We ran PBEsol on a 2-atom W cluster on bare α-MoO3(010) (lowest form found, unreacted with the surface) (remark: the same calculation in r2SCAN+rVV10 missed its lab check; a much lower form may have been missed) and found that its energy per atom above the bulk-metal reference is 1.26 eV and its E_bind per atom, free-atom reference (positive = stable) is 7.88 eV.
We ran PBEsol on a 4-atom Cu cluster on TiN(111), with a full layer of O in the places of the next N, and H on one O in three (most stable cluster geometry obtained, surface reaction not included) (remark: the same calculation in r2SCAN+rVV10 missed its lab check; an idealized termination) and found that its energy per atom above the bulk-metal reference is 1.75 eV, its E_bind per atom, free-atom reference (positive = stable) is 2.32 eV and its fragmentation energy into adsorbed clusters of 2 and 2 atoms is 1.57 eV.
When a supported Ru_5 cluster on bare c-TaN(100) with a distorted substrate (most stable cluster geometry obtained, surface reaction not included) is calculated with PBEsol (remark: the same calculation in r2SCAN+rVV10 missed its lab check; a soft, vacancy-free slab, unlike the real crystal), the energy per atom above the bulk-metal reference is 1.63 eV, the E_bind per atom, free-atom reference (positive = stable) is 6.13 eV and the fragmentation energy into adsorbed clusters of 3 and 2 atoms is 1.36 eV.
We ran PBEsol on Cu_6 cluster on Ge(100)-(2×1) with H on both dimer atoms, one apiece (most stable cluster geometry obtained, surface reaction not included) (remark: the same calculation in r2SCAN+rVV10 missed its lab check; a larger cell may hold a lower, longer shape; rests on an intact structure that is metastable against reacting with the surface) and found that its energy per atom above the bulk-metal reference is 1.12 eV, its E_bind per atom, free-atom reference (positive = stable) is 2.96 eV, its fragmentation energy into adsorbed clusters of 4 and 2 atoms is 1.46 eV and its fragmentation energy into adsorbed clusters of 3 and 3 atoms is 1.60 eV.
We ran r2SCAN+rVV10 on a 3-atom iridium nucleus on the clean RuO2(110) surface (most stable cluster geometry obtained, surface reaction not included) (remark: this method missed its lab check; the slab's magnetism may be an artefact) and found that its energy per atom above the bulk-metal reference is 2.44 eV and its E_bind per atom, free-atom reference (positive = stable) is 5.13 eV.
We ran PBEsol on a 6-atom Ru cluster on bare monoclinic ZrO2(-111) (lowest form found, unreacted with the surface) (remark: the same calculation in r2SCAN+rVV10 missed its lab check) and found that its energy per atom above the bulk-metal reference is 2.39 eV, its E_bind per atom, free-atom reference (positive = stable) is 5.38 eV, its fragmentation energy into adsorbed clusters of 4 and 2 atoms is 4.14 eV and its fragmentation energy into adsorbed clusters of 3 and 3 atoms is 4.41 eV.
When Rh_3 on Si(111) terminated with 1 ML CH3, counted as one CH3 per top Si atom (most stable cluster geometry obtained, surface reaction not included) is calculated with r2SCAN+rVV10 (remark: this method missed its lab check; may include a change of the surface itself), the energy per atom above the bulk-metal reference is 3.30 eV and the E_bind per atom, free-atom reference (positive = stable) is 2.49 eV.
We ran rev-vdW-DF2 on a cluster of 4 Co atoms on the bare monoclinic HfO2(-111) surface (most stable cluster geometry obtained, surface reaction not included) (remark: the same calculation in r2SCAN+rVV10 missed its lab check) and found that its energy per atom above the bulk-metal reference is 1.91 eV, its E_bind per atom, free-atom reference (positive = stable) is 3.26 eV and its fragmentation energy into adsorbed clusters of 2 and 2 atoms is 2.22 eV.
We ran rev-vdW-DF2 on Ir_4/β-Si3N4(10-10), NH2 density 4.5 nm⁻², NH density 4.5 nm⁻² (most stable cluster geometry obtained, surface reaction not included) (remark: the same calculation in r2SCAN+rVV10 missed its lab check; may include a change of the surface itself; an atom lies within the surface; rests on an intact structure that is metastable against reacting with the surface) and found that its energy per atom above the bulk-metal reference is 2.94 eV, its E_bind per atom, free-atom reference (positive = stable) is 4.77 eV and its fragmentation energy into adsorbed clusters of 2 and 2 atoms is 3.92 eV.
When W5 adsorbed on single-layer 1T-PtSe2 (most stable cluster geometry obtained, surface reaction not included) is calculated with r2SCAN+rVV10 (remark: this method missed its lab check; rests on an intact structure that is metastable against reacting with the surface), the energy per atom above the bulk-metal reference is 3.41 eV, the E_bind per atom, free-atom reference (positive = stable) is 4.95 eV and the fragmentation energy into adsorbed clusters of 3 and 2 atoms is 5.10 eV.
We ran r2SCAN+rVV10 on the W2 cluster on a (101)-oriented α-cristobalite SiO2 substrate with an areal density of 4.9 Si-CH3/nm² (most stable cluster geometry obtained, surface reaction not included) (remark: this method missed its lab check) and found that its energy per atom above the bulk-metal reference is 6.11 eV and its E_bind per atom, free-atom reference (positive = stable) is 2.24 eV.
When Co5 cluster on Ti(0001) (most stable cluster geometry obtained, surface reaction not included) is calculated with r2SCAN+rVV10 (remark: this method missed its lab check; a larger cell may hold a lower, longer shape; the slab's magnetism may be an artefact; its magnetic state differs between methods; the reference is hcp Co, though this method puts fcc lower), the energy per atom above the bulk-metal reference is 0.42 eV.
We ran r2SCAN+rVV10 on Pd3 cluster on Cu(111) (most stable cluster geometry obtained, surface reaction not included) (remark: this method missed its lab check; this method wrongly makes the bulk metal magnetic) and found that its energy per atom above the bulk-metal reference is 0.59 eV.
We ran rev-vdW-DF2 on 5-atom Pt cluster on a free-standing MoS2 monolayer with 1/16 of the top-layer S atoms removed (most stable cluster geometry obtained, surface reaction not included) (remark: the same calculation in r2SCAN+rVV10 missed its lab check) and found that its energy per atom above the bulk-metal reference is 1.34 eV.
When a 3-atom Au cluster on Ru(0001), with a full layer of H in fcc hollows (most stable cluster geometry obtained, surface reaction not included) is calculated with r2SCAN+rVV10 (remark: this method missed its lab check), the energy per atom above the bulk-metal reference is 1.04 eV and the E_bind per atom, free-atom reference (positive = stable) is 2.78 eV.
When monolayer MoTe2 with an adsorbed W_2 cluster (most stable cluster geometry obtained, surface reaction not included) is calculated with PBEsol (remark: the same calculation in r2SCAN+rVV10 missed its lab check; rests on an intact structure that is metastable against reacting with the surface), the energy per atom above the bulk-metal reference is 5.38 eV and the E_bind per atom, free-atom reference (positive = stable) is 3.76 eV.
We ran r2SCAN+rVV10 on a 4-atom cobalt nucleus on the clean MgO(100) surface (most stable cluster geometry obtained, surface reaction not included) (remark: this method missed its lab check; the reference is hcp Co, though this method puts fcc lower) and found that its energy per atom above the bulk-metal reference is 2.26 eV.
We ran PBEsol on a 3-atom ruthenium cluster supported on the bare (10-10) surface of wurtzite ZnO (most stable cluster geometry obtained, surface reaction not included) (remark: the same calculation in r2SCAN+rVV10 missed its lab check; the flat form isn't level) and found that its energy per atom above the bulk-metal reference is 3.27 eV and its E_bind per atom, free-atom reference (positive = stable) is 4.50 eV.
When Pd3 cluster on Ta(110) (most stable cluster geometry obtained, surface reaction not included) is calculated with RPBE (remark: the same calculation in r2SCAN+rVV10 missed its lab check; this method wrongly makes the bulk metal magnetic), the energy per atom above the bulk-metal reference is -1.26 eV.
We ran RPBE on Pd_3 on β-Mo2N-structured tetragonal W2N(001), bare surface (most stable cluster geometry obtained, surface reaction not included) (remark: the same calculation in r2SCAN+rVV10 missed its lab check; rests on an intact structure that is metastable against reacting with the surface; this method wrongly makes the bulk metal magnetic; the surface is metastable, as it has a lower form) and found that its energy per atom above the bulk-metal reference is -0.29 eV.
We ran r2SCAN+rVV10 on a 6-atom Co cluster on Mo(110) (lowest form found, unreacted with the surface) (remark: this method missed its lab check; its magnetic state differs between methods; the reference is hcp Co, though this method puts fcc lower) and found that its energy per atom above the bulk-metal reference is 0.31 eV.